Task: estimate the PET-OMat-S+D3(BJ) (machine-learned potential) result for Zn3CdS4 in P-43m.
Answer: excess enthalpy over a mechanical mixture of F-43m ZnS and F-43m CdS 15.35 meV/atom